Computed values

compound	space group	system	theory	remark	result
RhPtCa2Si2	P2_1/m	SL with (m, n) = (2, 2)	PET-OMat-S (machine-learned potential)	-	G_H 42.81 GPa; E_Hill 105.1 GPa; VRH Poisson's ratio 0.228; longitudinal wave speed c_L in a polycrystal 4.505 km s⁻¹; transverse wave speed c_T in a polycrystalline solid 2.676 km s⁻¹; elastic Debye temperature θ_D 324.4 K
CuRhTi	Cmcm	-	SevenNet-0 (machine-learned potential)	doubtful: it relaxed to a cell whose proportions differ from the given one's by over 8%	G_H 26.13 GPa; E_Hill 74.53 GPa; highest zone-center phonon frequency of the computed cell 224.1 cm-1; VRH Poisson's ratio 0.426; longitudinal wave speed c_L in a polycrystal 4.890 km s⁻¹; transverse wave speed c_T in a polycrystalline solid 1.755 km s⁻¹
Sn2CaS3	P-3m1	-	PET-MAD-S 1.6 (machine-learned potential)	-	G_H 31.70 GPa; E_Hill 80.66 GPa; elastic constant C11 94.94 GPa; elastic constant C12 32.32 GPa; elastic constant C13 45.80 GPa; elastic constant C33 94.12 GPa
HfTiNb4	Amm2	1 + 1 superlattice	PET-OMat-S (machine-learned potential)	-	G_H 19.56 GPa; E_Hill 55.87 GPa; highest zone-center phonon frequency of the computed cell 210.6 cm-1; VRH Poisson's ratio 0.428; longitudinal wave speed c_L in a polycrystal 4.212 km s⁻¹; transverse wave speed c_T in a polycrystalline solid 1.490 km s⁻¹
CuBSeS	P-4	SL with (m, n) = (2, 2)	SevenNet-0+D3(BJ) (machine-learned potential)	-	G_H 31.19 GPa; E_Hill 85.19 GPa; VRH Poisson's ratio 0.366; longitudinal wave speed c_L in a polycrystal 5.376 km s⁻¹; transverse wave speed c_T in a polycrystalline solid 2.475 km s⁻¹; elastic Debye temperature θ_D 335.8 K
ordered LiTa0.5Nb0.5FeSn	Pmn2_1	SL with (m, n) = (2, 2)	MACE-MPA-0 (machine-learned potential)	-	G_H 88.08 GPa; E_Hill 226.5 GPa; VRH Poisson's ratio 0.286; longitudinal wave speed c_L in a polycrystal 5.608 km s⁻¹; transverse wave speed c_T in a polycrystalline solid 3.071 km s⁻¹; elastic Debye temperature θ_D 421.4 K
Ir4ZrY3	P4/mmm	-	PET-OMAD-S (machine-learned potential)	-	G_H 45.42 GPa; E_Hill 123.3 GPa; elastic constant C11 179.6 GPa; elastic constant C12 122.3 GPa; elastic constant C13 125.8 GPa; elastic constant C33 198.3 GPa
GaOs4	I4/m	-	PET-MAD-S 1.6 (machine-learned potential)	-	G_H 155.7 GPa; E_Hill 402.4 GPa; elastic constant C11 475.3 GPa; elastic constant C12 270.9 GPa; elastic constant C13 225.8 GPa; elastic constant C33 503.9 GPa
SnCeO4	R-3m	SL with (m, n) = (1, 1)	PET-OMat-S (machine-learned potential)	-	G_H 52.85 GPa; E_Hill 143.6 GPa; VRH Poisson's ratio 0.358; longitudinal wave speed c_L in a polycrystal 5.808 km s⁻¹; transverse wave speed c_T in a polycrystalline solid 2.728 km s⁻¹; elastic Debye temperature θ_D 393.1 K
Ta5V5Ru2	Pmmm	1 + 1 superlattice	PET-MAD-S 1.6 (machine-learned potential)	-	G_H 78.28 GPa; E_Hill 204.9 GPa; VRH Poisson's ratio 0.308; longitudinal wave speed c_L in a polycrystal 4.796 km s⁻¹; transverse wave speed c_T in a polycrystalline solid 2.524 km s⁻¹; elastic Debye temperature θ_D 338.2 K
ordered PbSe0.5S0.5	P4/mmm	SL with (m, n) = (3, 3)	DFT-PBEsol	doubtful: the k-mesh, or the interpolation on it, may be too coarse	G_H 30.51 GPa; E_Hill 77.71 GPa
Ru4Cu	C2/m	-	PET-OMAD-S (machine-learned potential)	-	G_H 130.9 GPa; E_Hill 335.8 GPa; highest zone-center phonon frequency of the computed cell 236.6 cm-1; VRH Poisson's ratio 0.282; longitudinal wave speed c_L in a polycrystal 6.026 km s⁻¹; transverse wave speed c_T in a polycrystalline solid 3.319 km s⁻¹
ZnSnTe2	R-3m	1 + 1 superlattice	PET-OMat-S (machine-learned potential)	-	G_H 15.03 GPa; E_Hill 40.50 GPa; VRH Poisson's ratio 0.347; longitudinal wave speed c_L in a polycrystal 3.142 km s⁻¹; transverse wave speed c_T in a polycrystalline solid 1.520 km s⁻¹; elastic Debye temperature θ_D 167.4 K
AgPN2	I-42d	-	PET-OMat-S+D3(BJ) (machine-learned potential)	-	G_H 83.19 GPa; E_Hill 217.3 GPa; elastic constant C11 299.6 GPa; elastic constant C12 110.8 GPa; elastic constant C13 152.3 GPa; elastic constant C33 253.2 GPa
PtCo3	I4/mmm	-	MACE-MPA-0 (machine-learned potential)	-	G_H 113.7 GPa; E_Hill 292.0 GPa; elastic constant C11 329.2 GPa; elastic constant C12 176.6 GPa; elastic constant C13 168.0 GPa; elastic constant C33 348.4 GPa
InBiSe2	R-3m	-	N12	-	G_H 20.77 GPa; E_Hill 52.31 GPa; elastic constant C11 71.96 GPa; elastic constant C12 20.78 GPa; elastic constant C13 26.02 GPa; elastic constant C33 43.65 GPa
Ni3Cu3MoTa	P3m1	SL with (m, n) = (2, 2)	MACE-MPA-0 (machine-learned potential)	-	G_H 61.19 GPa; E_Hill 164.6 GPa; VRH Poisson's ratio 0.345; longitudinal wave speed c_L in a polycrystal 4.958 km s⁻¹; transverse wave speed c_T in a polycrystalline solid 2.412 km s⁻¹; elastic Debye temperature θ_D 345.8 K
ordered KZn0.5Cd0.5F3	P4/mmm	SL with (m, n) = (1, 1)	SevenNet-0 (machine-learned potential)	-	G_H 23.98 GPa; E_Hill 63.32 GPa; VRH Poisson's ratio 0.320; longitudinal wave speed c_L in a polycrystal 4.879 km s⁻¹; transverse wave speed c_T in a polycrystalline solid 2.508 km s⁻¹; elastic Debye temperature θ_D 331.1 K
SnZrGe2O8	Cmmm	SL with (m, n) = (1, 1)	rigid-ion Morse (force field)	-	G_H 136.2 GPa; E_Hill 347.9 GPa; VRH Poisson's ratio 0.277; longitudinal wave speed c_L in a polycrystal 8.467 km s⁻¹; transverse wave speed c_T in a polycrystalline solid 4.702 km s⁻¹; elastic Debye temperature θ_D 704.2 K
MoAsP	Pca2_1	SL with (m, n) = (2, 2)	PET-OMAD-S (machine-learned potential)	-	G_H 99.78 GPa; E_Hill 248.9 GPa; VRH Poisson's ratio 0.247; longitudinal wave speed c_L in a polycrystal 6.431 km s⁻¹; transverse wave speed c_T in a polycrystalline solid 3.726 km s⁻¹; elastic Debye temperature θ_D 493.3 K
MgAgHf2Zr2Pd2	P4mm	1 + 1 superlattice	PET-MAD-S 1.6 (machine-learned potential)	-	G_H 42.25 GPa; E_Hill 109.0 GPa; elastic constant C11 137.2 GPa; elastic constant C12 75.25 GPa; elastic constant C13 70.59 GPa; elastic constant C33 93.53 GPa
SnCr3	P6_3/mmc	-	PET-OMat-S (machine-learned potential)	-	G_H 58.79 GPa; E_Hill 155.8 GPa; elastic constant C11 218.5 GPa; elastic constant C12 125.2 GPa; elastic constant C13 93.02 GPa; elastic constant C33 274.8 GPa
SrSe2Te	P-42_1m	-	MACE-MPA-0 (machine-learned potential)	-	G_H 11.74 GPa; E_Hill 31.16 GPa; elastic constant C11 46.82 GPa; elastic constant C12 34.30 GPa; elastic constant C13 13.52 GPa; elastic constant C33 55.95 GPa
BeMgCdSSe2	Pmm2	1 + 1 superlattice	PET-OMat-S (machine-learned potential)	-	G_H 21.49 GPa; E_Hill 57.13 GPa; VRH Poisson's ratio 0.329; longitudinal wave speed c_L in a polycrystal 4.577 km s⁻¹; transverse wave speed c_T in a polycrystalline solid 2.311 km s⁻¹; elastic Debye temperature θ_D 270.9 K